Compound & Case & Functional & Remark & Result \\
\hline
Cu(cod) adsorbed on Cu(111) & cod: 1,5-cyclooctadiene & r²SCAN+rVV10//rev-vdW-DF2 & the same calculation in rev-vdW-DF2 missed its lab check & formation energy with Cu(s), CH$_{4}$(g) and H$_{2}$(g) as reference states 8.24 eV \\
CH$_{3}$CH(CH$_{3}$)NCHC adsorbate on CoSi$_{2}$(111), Si-terminated & - & r²SCAN+rVV10//rev-vdW-DF2 & the same calculation in rev-vdW-DF2 missed its lab check & ΔE$_{f}$ (vs. CH$_{4}$(g), NH$_{3}$(g), H$_{2}$(g)) 4.97 eV \\
Si* on Rh(211) & - & rev-vdW-DF2 & this method missed its lab check & E$_{form}$ using SiH$_{4}$ gas and H$_{2}$ gas as references -2.47 eV \\
interstitial molecular O$_{2}$ in amorphous In-Ga-Zn-O with In:Ga:Zn of 5:1:6 & at a site beside a void where it rests at charge 0 as a triplet O2 molecule, with O bonded to In at 2.64 Å, and O bonded to Zn at 2.29 Å, Zn at 2.38 Å, Fermi level at the conduction band minimum, against O2 gas & r2SCAN & a learned potential made the glass; not checked against measurements, and a related check on crystals missed; without dispersion; one site in one model; includes a lasting rearrangement of the glass & E$_{f}$ (q = -1) 0.40 eV; E$_{f}$ (q = -2) -0.05 eV \\
Ti(N(CH3)2) adsorbed on Al-terminated γ-TiAl(110) & - & r²SCAN+rVV10//rev-vdW-DF2 & the same calculation in rev-vdW-DF2 missed its lab check; the energy of spin polarization is rev-vdW-DF2's; the slab's lower magnetic state isn't used & formation energy taking Ti(s), CH$_{4}$(g), NH$_{3}$(g) and H$_{2}$(g) as the reference states 1.05 eV \\
SiH$_{3}$SiHSiH$_{3}$* on Ni–Si-terminated NiSi(111) with 1.9 preadsorbed Cp groups per nm² & A = 1.54 nm² & RPBE//rev-vdW-DF2 & the same calculation in rev-vdW-DF2 missed its lab check on clean surfaces & E$_{form}$ using SiH$_{4}$ gas and H$_{2}$ gas as references -0.23 eV \\
Mo(HI)(NH)I adsorbed on Mo/N-terminated β-Mo2N(001) & - & r²SCAN+rVV10//rev-vdW-DF2 & the same calculation in rev-vdW-DF2 missed its lab check; the program warned about an electronic state; some starts fell apart, so it may be short-lived & formation energy taking Mo(s), HI(g), NH$_{3}$(g) and H$_{2}$(g) as the reference states -2.53 eV \\
MoCl on Si-precovered Mo(110) (14.3 Si/nm²) & A = 1.12 nm² & rev-vdW-DF2 & this method missed its lab check on clean surfaces; the surface itself rearranges & formation energy with Mo(s), HCl(g) and H$_{2}$(g) as reference states -1.14 eV; change in adsorption energy relative to the clean surface (positive = weaker binding) -0.41 eV \\
TaF adsorbed on N-terminated ε-TaN(10-11) & - & optB88-vdW//rev-vdW-DF2 & the same calculation in rev-vdW-DF2 missed its lab check & formation energy with Ta(s), HF(g) and H$_{2}$(g) as reference states -1.55 eV \\
cyclo-CH(SiCl$_{2}$)CHCHCHCH/CoSi(100) (Co/Si termination) & - & rev-vdW-DF2 & this method missed its lab check & formation energy (gas-phase reference states: HCl, SiH$_{4}$, CH$_{4}$, H$_{2}$) 1.89 eV \\
near-interfacial V_O in an amorphous Al$_{2}$O$_{3}$/InGa$_{3}$Zn$_{2}$O$_{8}$ bilayer, both layers amorphous & 6.5 Å from interface 2 in a-InGa$_{3}$Zn$_{2}$O$_{8}$, coordinated by 1 Ga, 2 In and 1 Zn, E$_{F}$ at the a-InGa$_{3}$Zn$_{2}$O$_{8}$ VBM, chemical potential referenced to O$_{2}$ molecules & HSE06 & one site in one model; not checked against measurements & E$_{f}$ (q = +1) 2.07 eV; E$_{f}$ (q = 0) 4.10 eV \\
F_i in a-In-Zn-O (In:Zn = 1:3) & at a site where it rests at charge -1 as a fluoride ion, with F bonded to In at 2.27 Å, Zn at 2.31 Å, Zn at 2.34 Å, In at 2.39 Å, Fermi level at the conduction band minimum, against ½F2 & r2SCAN & a learned potential made the glass; not checked against measurements; one site in one model & E$_{f}$ (q = -1) -2.71 eV \\
CH$_{2}$CHCHCH$_{2}$O/Ru(0001) & - & r²SCAN+rVV10//rev-vdW-DF2 & the same calculation in rev-vdW-DF2 missed its lab check & ΔE$_{f}$ (vs. CH$_{4}$(g), H$_{2}$O(g), H$_{2}$(g)) 2.88 eV \\
adsorbed cyclo[CH$_{2}$CH$_{2}$CH$_{2}$CHCHCH] on the Ru/Si-terminated CsCl-type RuSi(110) surface & - & r²SCAN+rVV10//rev-vdW-DF2 & the same calculation in rev-vdW-DF2 missed its lab check & E$_{form}$ using CH$_{4}$ gas and H$_{2}$ gas as references 5.52 eV \\
CF$_{3}$/Ir(111) & - & rev-vdW-DF2 & this method missed its lab check & ΔE$_{f}$ (vs. HF(g), CH$_{4}$(g), H$_{2}$(g)) 1.97 eV \\
O$_{2}$ interstitial in amorphous InGaZnO$_{4}$ with a low mass density of 4.75 g cm⁻³ & at the edge of a void, where it stays an S = 1 O$_{2}$ molecule at net charge 0, neither O attached to a metal, electron chemical potential at the CBM, O$_{2}$ gas reservoir & DD-PBE0 & a learned potential made the glass; not checked against measurements, and a related check on crystals missed; without dispersion; one site in one model & E$_{f}$ (q = 0) -0.01 eV; E$_{f}$ (q = -1) -1.27 eV \\
SiF$_{3}$ adsorbed on Si-terminated t-MoSi$_{2}$(112) & - & r²SCAN+rVV10//rev-vdW-DF2 & the same calculation in rev-vdW-DF2 missed its lab check & ΔE$_{f}$ (vs. HF(g), SiH$_{4}$(g), H$_{2}$(g)) -4.94 eV \\
atomic Cu adsorbed on Al-terminated θ-CuAl2(001) & - & rev-vdW-DF2 & this method missed its lab check; the surface itself rearranges & formation energy against Cu(s) 0.40 eV \\
single N-for-O substitution in amorphous-phase Ga$_{2}$O$_{3}$ & O site, d(Ga–O) = 1.79, 1.86, 1.98 Å in the defect-free cell, E$_{F}$ = E$_{CBM}$, chemical potentials from ½N$_{2}$ and ½O$_{2}$ & HISS & a learned potential made the glass; not checked against measurements, and a related check on crystals missed; one site in one model & E$_{f}$ (q = +1) 7.61 eV; E$_{f}$ (q = -1) 2.89 eV \\
F_O in amorphous Ga-Zn oxide (Ga:Zn = 2:1) & O site, d(Ga–O) = 1.89, 1.93, 1.96 Å in the defect-free cell, E$_{F}$ = E$_{CBM}$, chemical potentials from ½F$_{2}$ and ½O$_{2}$ & r2SCAN & a learned potential made the glass; not checked against measurements; one site in one model; includes a lasting rearrangement of the glass & E$_{f}$ (q = -1) -0.32 eV \\
CH$_{3}$CHCH/Co(0001) & - & optB88-vdW//rev-vdW-DF2 & the same calculation in rev-vdW-DF2 missed its lab check & E$_{form}$ using CH$_{4}$ gas and H$_{2}$ gas as references 2.27 eV \\
SiClCH2CHCH2 adsorbate on IrSi(011) with Si termination, indexed with axes b < a < c & - & optB88-vdW//rev-vdW-DF2 & the same calculation in rev-vdW-DF2 missed its lab check & formation energy (gas-phase reference states: CH$_{4}$, SiH$_{4}$, HCl, H$_{2}$) -0.05 eV \\
N_O in amorphous Ga-Zn oxide (Ga:Zn = 1:5) & E$_{F}$ at CBM, vs. ½N$_{2}$ and ½O$_{2}$, original O-site coordination: 1 Ga (1.82 Å) + 3 Zn (1.94, 2.07, 2.11 Å) & HSE06 & a learned potential made the glass; not checked against measurements, and a related check on crystals missed; a single hole may be bound too weakly; one site in one model & E$_{f}$ (q = 0) 4.82 eV \\
O_i in a-In-Ga-Zn-O (In:Ga:Zn = 3:1:1) & average over sites, Fermi energy at the conduction band bottom, with respect to ½O$_{2}$ & HSE06 & a learned potential made the glass; not checked against measurements, and a related check on crystals missed & E$_{f}$ (q = 0) 0.83 eV; E$_{f}$ (q = -2) -0.39 eV \\
SiBrCl2 adsorbed on Si-terminated C54-TiSi2(111) & - & RPBE//rev-vdW-DF2 & the same calculation in rev-vdW-DF2 missed its lab check & formation energy (gas-phase reference states: HCl, SiH$_{4}$, HBr, H$_{2}$) -2.13 eV \\
fluorine incorporated in place of oxygen in an amorphous oxide of In, Ga and Zn in the atomic ratio 1:4:1 & O site with bonds to Ga (1.83, 1.87 Å) and In (2.25 Å) before defect formation, ε$_{F}$ at the CBM, μ = ½E(F$_{2}$) and ½E(O$_{2}$) & DD-PBE0 & a learned potential made the glass; not checked against measurements; one site in one model & E$_{f}$ (q = +1) 0.28 eV; E$_{f}$ (q = -1) 0.62 eV \\
interstitial Cl in amorphous In-Ga oxide (In:Ga = 1:2) & at a site where it rests at charge -1 as a chloride ion, with Cl bonded to Ga at 2.45 Å, In at 2.50 Å, In at 2.67 Å, Fermi level at the conduction band minimum, against ½Cl2 & HSE06 (relaxed in HSE06) & a learned potential made the glass; not checked against measurements; one site in one model; includes a lasting rearrangement of the glass & E$_{f}$ (q = -1) -0.38 eV \\
SiCl$_{2}$F adsorbate on Mo$_{3}$Si(110), Si-terminated & - & optB88-vdW//rev-vdW-DF2 & the same calculation in rev-vdW-DF2 missed its lab check & formation energy (gas-phase reference states: HF, SiH$_{4}$, HCl, H$_{2}$) -4.21 eV \\
V_O defect in amorphous In-Ga-Zn oxide, In/Ga/Zn = 10/1/1 & average over sites, Fermi energy at the conduction band bottom, with respect to ½O$_{2}$ & HSE06 & a learned potential made the glass; not checked against measurements & E$_{f}$ (q = +2) 2.17 eV \\
W(OH)F$_{4}$/W(110) & - & rev-vdW-DF2 & this method missed its lab check & formation energy taking W(s), HF(g), H$_{2}$O(g) and H$_{2}$(g) as the reference states -4.86 eV \\
SiHOCH(CH$_{2}$N(CH$_{3}$)$_{2}$)(CH$_{3}$)/Si-terminated NiSi$_{2}$(111) & - & RPBE//rev-vdW-DF2 & the same calculation in rev-vdW-DF2 missed its lab check & formation energy with respect to gaseous CH$_{4}$, NH$_{3}$, H$_{2}$O, SiH$_{4}$ and H$_{2}$ 5.64 eV \\
incorporated water (one molecule, as H2O or two hydroxyls) in amorphous In-Ga-Zn-O with [In]:[Ga]:[Zn] = 5:1:3 & at a site beside a void where it rests at charge 0 as two hydroxyls, with O bonded to In at 2.15 Å, In at 2.31 Å, and O bonded to Zn at 2.25 Å, In at 2.35 Å, In at 2.42 Å, Fermi level at the conduction band minimum, against water vapour & DD-PBE0 & a learned potential made the glass; not checked against measurements, and a related check on crystals missed; without dispersion; one site in one model; includes a lasting rearrangement of the glass & E$_{f}$ (q = 0) -1.07 eV \\